Crystal, Symmetry, System, Functional, Remark, Result
Ga₈La₂MgCa, "P-4m2, No. 115", "m/n superlattice, m = 2, n = 2", r2SCAN+SOC, -, density of states within about 0.4 eV of the Fermi level 0.483 states/eV per atom
VWIr4, P2/m, 1 + 1 superlattice, vdW-DF3-opt1, -, density of states within about 0.4 eV of the Fermi level 0.919 states/eV per atom
Ru₂SiGe, "R-3m, No. 166", "m/n superlattice, m = 2, n = 2", rSCAN, -, density of states within about 0.4 eV of the Fermi level 0.179 states/eV per atom
Au2MnRhS4, P2, 1 + 1 superlattice, PBEsol, -, density of states within about 0.4 eV of the Fermi level 0.413 states/eV per atom; spin polarisation near the Fermi level -64.32 %; largest spin moment on one atom 1.974 μB
CdMg₃Ca₂Ba₂, "Cmm2, No. 35", "m/n superlattice, m = 2, n = 2", r2SCAN, -, density of states within about 0.4 eV of the Fermi level 0.847 states/eV per atom
CuHf, "P4/nmm, No. 129", -, MVS, -, density of states within about 0.4 eV of the Fermi level 0.488 states/eV per atom
VTaTiZrN₂, "Pmm2, No. 25", "m/n superlattice, m = 1, n = 1", HLE17, -, density of states within about 0.4 eV of the Fermi level 0.582 states/eV per atom
Rh₅Ir₅Mn₂, "Pmmm, No. 47", "m/n superlattice, m = 1, n = 1", PBEsol, -, density of states within about 0.4 eV of the Fermi level 1.033 states/eV per atom; spin polarisation near the Fermi level 22.45 %; largest spin moment on one atom 2.536 μB
BiSc₂Sb, "P3m1, No. 156", "m/n superlattice, m = 2, n = 2", vdW-DF-cx, -, density of states within about 0.4 eV of the Fermi level 0.267 states/eV per atom
NbSeS, "R3m, No. 160", "m/n superlattice, m = 1, n = 1", GFN1-xTB (tight binding), doubtful: it relaxed to a cell whose proportions differ from the given one's by over 8%, density of states within about 0.4 eV of the Fermi level 1.094 states/eV per atom; shear modulus (Hill average) 25.81 GPa; Young's modulus (Hill average) 68.84 GPa; elastic constant C11 89.91 GPa; elastic constant C12 45.48 GPa; elastic constant C13 43.24 GPa
TaNbS4, P-6m2, 3 + 3 superlattice, r2SCAN+D3(BJ), -, density of states within about 0.4 eV of the Fermi level 0.653 states/eV per atom
Al₄IrCu, "P4/mmm, No. 123", "m/n superlattice, m = 1, n = 1", r2SCAN, -, density of states within about 0.4 eV of the Fermi level 0.400 states/eV per atom
RuCoFeGe, "F-43m, No. 216", "m/n superlattice, m = 1, n = 1", LDA, -, density of states within about 0.4 eV of the Fermi level 0.796 states/eV per atom; spin polarisation near the Fermi level -45.50 %; largest spin moment on one atom 2.980 μB
IrRuGaTi, "R-3m, No. 166", "m/n superlattice, m = 4, n = 4", r2SCAN, -, density of states within about 0.4 eV of the Fermi level 0.318 states/eV per atom
InCoMn₂, "F-43m, No. 216", -, PBEsol, not the ground state, density of states within about 0.4 eV of the Fermi level 0.910 states/eV per atom; spin polarisation near the Fermi level -36.80 %; largest spin moment on one atom 3.337 μB
MnP-type ZrTe, -, -, r2SCAN-L, -, density of states within about 0.4 eV of the Fermi level 0.488 states/eV per atom
Mo₂NbZrSiGe, "Pm, No. 6", "m/n superlattice, m = 1, n = 1", r2SCAN, -, density of states within about 0.4 eV of the Fermi level 0.572 states/eV per atom
Al₂CuRu₂, "I4mm, No. 107", -, PBEsol, -, density of states within about 0.4 eV of the Fermi level 0.879 states/eV per atom
Ir₆NbTa, "P-6m2, No. 187", "m/n superlattice, m = 1, n = 1", PBEsol, -, density of states within about 0.4 eV of the Fermi level 0.400 states/eV per atom
PbSnRh₁₀, "Cmmm, No. 65", "m/n superlattice, m = 2, n = 2", BEEF-vdW, -, density of states within about 0.4 eV of the Fermi level 1.278 states/eV per atom
Rh₃Zn₃Ti₂, "R-3m, No. 166", "m/n superlattice, m = 2, n = 2", PBEsol, -, density of states within about 0.4 eV of the Fermi level 0.600 states/eV per atom
L12 Ir₃Zr, "Pm-3m, No. 221", -, PBEsol, -, density of states within about 0.4 eV of the Fermi level 0.723 states/eV per atom
AgSb, "Pmma, No. 51", -, PBEsol, -, density of states within about 0.4 eV of the Fermi level 0.404 states/eV per atom
GaInPt₂Si₂, "P2₁/m, No. 11", "m/n superlattice, m = 2, n = 2", PBEsol, -, density of states within about 0.4 eV of the Fermi level 0.324 states/eV per atom
Ti2Mo2GeSi, P4mm, -, r2SCAN+rVV10, -, density of states within about 0.4 eV of the Fermi level 0.799 states/eV per atom
PbSnCdCa₄, "R-3m, No. 166", "m/n superlattice, m = 2, n = 2", WC, -, density of states within about 0.4 eV of the Fermi level 0.273 states/eV per atom
GeAs, I4mm, -, LDA, -, density of states within about 0.4 eV of the Fermi level 0.270 states/eV per atom
NiCu, "P-6m2, No. 187", "m/n superlattice, m = 1, n = 1", vdW-DF, -, density of states within about 0.4 eV of the Fermi level 1.129 states/eV per atom
RuNbO₄, "Cmmm, No. 65", "m/n superlattice, m = 1, n = 1", vdW-DF-cx, -, density of states within about 0.4 eV of the Fermi level 0.711 states/eV per atom
Co₂TiP₂, "P-3m1, No. 164", -, HSE06, "doubtful: the average over energy may be far from the value at the Fermi level itself, and can even change the other way", density of states within about 0.4 eV of the Fermi level 0.401 states/eV per atom
rock-salt InSb, -, -, HSE06, -, density of states within about 0.4 eV of the Fermi level 0.514 states/eV per atom
CdNd, "Pm-3m, No. 221", -, r2SCAN+SOC, "doubtful: differences from other cells or methods may come from unequal k-meshes, smearings or other settings", "density of states within about 0.4 eV of the Fermi level 1.969 states/eV per atom; largest spin moment on one atom 3.115 μB; largest orbital moment on one atom, in size 1.215 μB"